Calculated properties

According to r2SCAN meta-GGA, Sr3In8Sn3 (Immm) has a states at the Fermi level of 0.34 per eV per atom.